Calculated properties

We ran HSE06 on r2SCAN geometries on a Ga atom (with a share of the trapped electrons; neighbours O at 1.85, 1.87 and 1.94 Å; nearest metal Ga at 2.45 Å; 1.4 Å from the defect) at an O vacancy (charge 0; the missing O was bonded to 3 Ga; nearest metals Ga at 1.4 Å, Ga at 1.9 Å, Ga at 2.3 Å, In at 3.4 Å and Ga at 3.7 Å) in amorphous In-Ga oxide (In:Ga = 1:1) (remark: such values missed their lab check; a learned potential made the glass) and found that its quadrupole coupling C_Q of ⁷¹Ga is 14.6 MHz and its field-gradient asymmetry η is 0.66. When interstitial O near the interface of Al2SiO5 on GaN(0001) (0.0 Å into the amorphous Al2SiO5 from interface 2, the N face, (000-1), of GaN against Al2SiO5, bonded to 1 Al + 3 Ga at charge +2, bonded to 1 Ga + 2 Si at charge -2) is calculated with r2SCAN (remark: one site in one model; a metastable level in HSE06; the same calculation in HSE06 missed its lab check), the transition level above valence band of GaN (0/-1) is 2.14 eV and the transition level above valence band of GaN (-1/-2) is 1.81 eV. We ran CCSD(T)//ωB97X-D3(BJ) on the gas-phase dissociative electron attachment e⁻ + CoCp(N2) → Co(N2)⁻ + Cp (remark: not checked against measurements; some of this molecule's thresholds have a large triples correction; spin-contaminated) and found that its thermochemical threshold energy at 0 K is 3.16 eV. When a complex of a C dopant on an O site and a Nb dopant on a Hf site in monoclinic hafnium(IV) oxide (charge +2, spin 1/2, on the O site with 3 Hf at a mean 2.08 Å, about C1 symmetry, nucleus: Nb with 6 O at 1.99 to 2.19 Å and 1 C at 2.02 Å, part of the defect, 2.02 Å from the atom with the most spin) is calculated with HSE06, the net spin on the atom (in its Voronoi cell) is 0.078 electrons, the net s spin on the atom (in its PAW sphere) is 0.001 electrons, the net p spin on the atom (in its PAW sphere) is 0.002 electrons and the net d spin on the atom (in its PAW sphere) is 0.069 electrons. We ran rev-vdW-DF2 on Sc substituting for one Rh atom at a depth of 4.3 Å in Al/Rh-terminated RhAl(110) (remark: this method missed its lab check on pure metals) and found that its substitution energy (Sc taken from solid Sc, Rh returned to solid Rh) is 2.27 eV. When Hf0.5Zr0.5O2 (polar orthorhombic, No. 29) doped with La on 6.25% of cation sites and H on 3.12% of anion sites (stress-free, one quasi-random Hf15Zr15La2O62H2 cell, single domain, axis 1 the long one and 3 along the polarization as counted from fluorite) is calculated with r2SCAN (remark: not checked against measurements), the elastic constant C11 is 338 GPa, the elastic constant C22 is 372 GPa, the elastic constant C33 is 367 GPa, the elastic constant C23 is 125 GPa, the elastic constant C13 is 101 GPa and the elastic constant C12 is 133 GPa. We ran r2SCAN on flat-constrained layered hexagonal ZnO with 2.08% Se substitution on the anion sublattice (stress-free, Zn48O47Se cell) (remark: not checked against measurements) and found that its lattice constant a is 3.430 Å and its lattice constant c is 4.525 Å. When N trapped at a vacancy in Au (Fm-3m) is calculated with r2SCAN (remark: not checked against measurements), the log10 of the vacancies per host atom needed to trap half of the N (100 °C) is -2.4, the log10 of the vacancies per host atom needed to trap half of the N (400 °C) is -1.7 and the log10 of the vacancies per host atom needed to trap half of the N (800 °C) is -1.4. We ran HISS on a missing oxygen atom with 2 added hydrogen atoms near the Si(001)/Si4O5N2 interface (1.5 Å into the amorphous Si4O5N2 from interface 1) (remark: one site in one model; shallow levels aren't counted) and found that its stable charge across the gap of Si is 0.00 e. We ran r2SCAN on W_Cu at the Al-terminated θ-CuAl2(001)/Ta-terminated WC-type TaN(0001) coincidence interface (most stable site, one solute atom per 1.08 nm², matched at 3:15 surface cells, rotated by 15°, TaN strained by 0.1% and -3.7%) (remark: an idealized interface, with no sites tried inside the TaN) and found that its shortest W-Al distance from the solute is 2.57 Å, its shortest W-Cu distance from the solute is 2.60 Å, its Bader charge of the W solute is -2.60 e and its Voronoi volume of the W solute is 14.1 Å³. When Ge(GeH3)(OH)2–OGeH3 in an aqueous environment (before any attack on the bond shown by the dash) is calculated with B3LYP-D4/C-PCM, the Ge-O distance (bond to the leaving group) is 1.791 Å. We ran HSE06 on O_i near the SiO2/4H-SiC(11-20) interface (1.0 Å into the amorphous SiO2 from interface 2, bonded to 2 Si at charge +2, bonded to 2 Si at charge -2) (remark: one site in one model; includes a wider rearrangement of the stack; the defect moves or rebonds away from this site; its depth differs with its charge; this method missed its lab check; includes rebonding) and found that its vertical level above valence band of 4H-SiC (charge +1 to +2) is 0.42 eV, its relaxation energy after the vertical transition (charge +1 to +2) is 1.52 eV and its mass-weighted displacement ΔQ between the charge states (+2/+1) is 8.7 amu^½ Å. When a complex of a Mg dopant on an In site and antisite P on the In sublattice in indium monophosphide (charge +1, Cs symmetry, local vibrational mode: the 2nd highest of 12 found about its light atoms) is calculated with HSE06 at r2SCAN's lattice (remark: further local modes may be missing), the harmonic wavenumber (64-site cell, one k-point) is 399 cm-1. When the breakup of surface-bound Si3H8 into an adsorbed SiH3SiHSiH3 fragment and one hydrogen adatom on the scandium/silicon-terminated (010) face of ScSi (c the shortest axis, b the longest) is calculated with optB88-vdW//rev-vdW-DF2 (remark: the same calculation in rev-vdW-DF2 missed its lab check; it probably has a faster way to split), the activation barrier from the adsorbed reactant is 0.41 eV and the energy of the transition state relative to the gas-phase reactant is -1.81 eV. When the H-S pair (interstitial H and S on Mo's site) in Mo (Im-3m) (108-site supercell, 3.76 Å apart, sharing 1 host neighbour, H beside 4 Mo) is calculated with r2SCAN, the change in the relaxation volume on pairing is 0.1 Å³, the largest displacement of a host atom is 0.11 Å, the Bader charge of H is -0.52 e, the shortest H-Mo distance is 1.83 Å, the Bader charge of S is -1.03 e and the shortest S-Mo distance is 2.53 Å. We ran PBEsol ΔSCF on r2SCAN+rVV10 geometries on a Br atom (bonded to In; accepting an H bond from O; one of 3 alike) of intact adsorbed InBr3 on α-cristobalite SiO2(101) with 4.9 single silanols per nm² (coverage 0.61 per nm²) (remark: its lab check passed, but had no case like this) and found that its core-level Br 3d5/2 binding energy (from the vacuum level of the adsorbate-free surface, calibrated to one measured line) is 75.14 eV. When the reaction Fe* + 2 Cl* + 2 CO(g) → Fe vacancy + FeCl2(CO)2(g) at a top Fe atom (originally bonded to 5 Cl) on FeCl2(10-14) (1.50 nm² cell) is calculated with rev-vdW-DF2//r2SCAN+rVV10 (remark: not checked against measurements; includes a rearrangement of the surface; its electronic state is in doubt; the vacancy's form may be peculiar to r2SCAN+rVV10), the overall reaction energy per atom removed is -0.35 eV. We ran HSE06 on La on B's site in zinc-blende BP (F-43m) (charge +1, 1 unpaired electron, La relaxed off the site) (remark: rough, as its electronic state depends on the k-points) and found that its distance from La to B (the nearest B among the neighbors of La and of its starting site) is 2.68 Å, its stretching force constant between La and B (the nearest B among the neighbors of La and of its starting site) is 4.0 eV/Å², its distance from La to B (the 2nd nearest B among the neighbors of La and of its starting site) is 2.72 Å, its stretching force constant between La and B (the 2nd nearest B among the neighbors of La and of its starting site) is 3.5 eV/Å², its distance from La to P (the 4th nearest P among the neighbors of La and of its starting site) is 2.75 Å and its stretching force constant between La and P (the 4th nearest P among the neighbors of La and of its starting site) is 8.4 eV/Å². When an ordered monolayer of the phosphonic acid C6H7O3P (R-PO(OH)2 → RPO3H* + ½ H2, R = phenyl) on bare Cu(110) surface (4.46 molecules per nm², 2 per cell) is calculated with r2SCAN+rVV10 on rev-vdW-DF2 geometries (remark: not checked against measurements; a thicker slab binds a little more weakly; a proton has passed between the heads, so the equation gives their average form), the reaction energy per molecule (from the uncoated surface and the gas, negative if favourable) is -2.55 eV. We ran transition-state theory on HSE06//r2SCAN+rVV10 with r2SCAN+rVV10's prefactor on a lone Au adatom on bare wurtzite ZnO(10-10) (remark: the same calculation in r2SCAN+rVV10 missed its lab check on barriers) and found that its rate per path of hopping in the easiest direction (25 °C) is 620000 s⁻¹, its rate per path of hopping in the easiest direction (100 °C) is 1.2e+07 s⁻¹, its rate per path of hopping in the easiest direction (250 °C) is 3.4e+08 s⁻¹ and its rate per path of hopping in the easiest direction (400 °C) is 2.2e+09 s⁻¹. When an In atom (neighbours O at 2.08, 2.09, 2.10, 2.20 and 2.27 Å; nearest metal Zn at 3.04 Å; 4.8 Å from the defect) at an O vacancy holding one H (charge 0; as H on metal; the missing O was bonded to 2 In and 1 Ga; nearest metals Ga at 1.8 Å, In at 2.3 Å, Zn at 2.9 Å, In at 3.0 Å and Ga at 3.1 Å) in low-density non-crystalline InGaZnO4 (mass density 4.75 g/cm³) is calculated with LAK on r2SCAN geometries (remark: not checked against measurements; a learned potential made the glass; the isotropic part lacks core polarization; this form is never the stable one in HSE06), the isotropic ¹¹⁵In hyperfine coupling is 164 MHz, the principal ¹¹⁵In hyperfine value (smallest in size) is 160 MHz, the principal ¹¹⁵In hyperfine value (middle in size) is 161 MHz and the principal ¹¹⁵In hyperfine value (largest in size) is 171 MHz. When the reaction Ru(cod)(CO)3* → Ru(CO)3* + cod* on Ru(0001) precovered with 10.1 H per nm² (1.59 nm² cell, cod: 1,5-cyclooctadiene) is calculated with rev-vdW-DF2 (remark: this method missed its lab check on clean surfaces' barriers; the search may have missed a lower arrangement of the layer; only an estimate, as no saddle converged), the energy of the transition state relative to the gas-phase reactant is -0.85 eV and the energy of the transition state less that on the clean surface, both relative to the gas is 1.06 eV. When the reaction Zr-O + CH3OH → Zr-OCH3 + H-O of one molecule with one Zr-O bond in amorphous ZrO2 (at one 2.38 Å bond picked as typical, with the attacked Zr bonded to 6 O, and the leaving O to 4 Zr at angles of 86°, 92° and 92° to the bond) is calculated with r2SCAN+rVV10 (remark: this method missed its lab check on reaction energies; a learned potential made the glass; other bonds change too; the search is unsure in glasses with a metal; the molecule splits at another bond first), the free energy of reaction (each gas at 1 bar, 25 °C) is 2.92 eV, the free energy of reaction (each gas at 1 bar, 400 °C) is 3.70 eV and the free energy of reaction (each gas at 1 bar, 900 °C) is 4.70 eV. When a Ge dangling bond (backed by two Ge and one O) with Al in place of the Ge near the interface of GeO2 on Ge(001) (0.8 Å into the Ge from interface 1) is calculated with HSE06 (remark: one site in one model; one charge is only metastable; the defect moves or rebonds away from this site; a nearby site is lower; a lower state of another sort isn't counted; this method missed its lab check), the transition level above valence band of Ge (0/-1) is -0.26 eV. When zinc-blende-type Zn0.67Mg0.33O alloyed with Al, with cation-site fractions of 12.5% Al and 6.25% compensating vacancies (stress-free, one quasi-random Zn23Mg16Al6O48 cell) is calculated with HSE06 on r2SCAN+rVV10 geometries (remark: this method missed its lab check), the theoretical band gap (counting any defect levels) is 3.05 eV. We ran rev-vdW-DF2 on an ordered monolayer of the sulfonic acid C8H18O3S (R-SO3H → RSO3* + ½ H2, R = octyl) on pristine NiAl(110) (remark: not checked against measurements; a small difference, which magnifies errors) and found that its reaction energy per added molecule (on going from 3.46 to 4.33 per nm², negative if favourable) is -2.4 eV. We ran ωB97X-D3(BJ) on gaseous Ga(C2H5)2(PH2) and found that its dipole moment is 1.69 D. When the reaction CH4* → CH3* + H* on Si-terminated MnP-type RhSi(011) (axes b < a < c) precovered with 8.8 CH3 per nm² (1.58 nm² cell) is calculated with harmonic transition-state theory on optB88-vdW//rev-vdW-DF2 (remark: the same calculation in rev-vdW-DF2 missed its lab check on clean surfaces' barriers; the layer has a lower arrangement that the search missed; the barrier may be too high, as the path starts above the reactants' lowest state; counts from the reactant's rearranged layer; the top may be too high, as its layer is in a higher form than the reactant's; the search may have missed a lower arrangement of the layer; the barrier may be too low, as DFT didn't follow the whole path), the log10 of the reaction probability per collision from the gas (300 °C, if the layer doesn't block it) is -18.9. When the reaction Si2H6* → SiH3SiH2* + H* on Ni/Si-terminated NiSi(111) precovered with 1.9 dmap per nm² (1.54 nm² cell, dmap: 1-dimethylamino-2-propoxide) is calculated with harmonic transition-state theory on rev-vdW-DF2 (remark: this method missed its lab check on clean surfaces' barriers; the layer rearranges into a lower form than its reference; the layer has a lower arrangement that the search missed; the surface itself rearranges), the log10 of the backward rate constant in s⁻¹ (300 °C, per site at unit coverages) is 3.0. We ran PBEsol on HSE06 geometries on a complex of an Y dopant on a Zr site and a missing O atom in hafnium zirconate (Pc) (polar orthorhombic phase, Hf and Zr in alternate (001) planes, charge +2, spin 1/2, on the O site with 1 Hf and 2 Zr at a mean 2.11 Å, about C1 symmetry, nucleus: Zr with 7 O at 2.02 to 2.27 Å, 3.07 Å from the atom with the most spin) (remark: the isotropic part is numerically unsure by about 3 MHz; the isotropic part lacks core polarization) and found that its isotropic ⁹¹Zr hyperfine coupling a is 2.71 MHz. When the first transition state in the aqueous cleavage of the Mo-O bond of MoO2(OH)-OMoO2OH (a cluster model of MoO3) by HF (no further explicit waters, etchant at 1 mol/L, a path on which the metal first binds the new group; at this point: Mo-F forms and H transfer) is calculated with ωB97M-V/SMD//B3LYP-D4, the Mo-O Wiberg bond order (bond to the leaving group) is 0.53, the intrinsic atomic orbital charge on the central Mo is 1.94 e, the intrinsic atomic orbital charge on the leaving O is -0.75 e and the Mo-F Wiberg bond order (forming bond) is 0.21. We ran HSE06 on r2SCAN geometries on heavily antimony-doped GaN (P63mc, 6.25% of the nitrogen replaced, 2.7×10²¹ dopant atoms/cm³) (periodic array of neutral dopants, at the undoped r2SCAN lattice, no spin-orbit coupling) (remark: not checked against measurements) and found that its number of free carriers per dopant in the host's bands is 0.00, its theoretical band gap of the undoped host is 3.199 eV and its theoretical gap between the doped cell's filled and empty bands (at the sampled k-points) is 0.782 eV.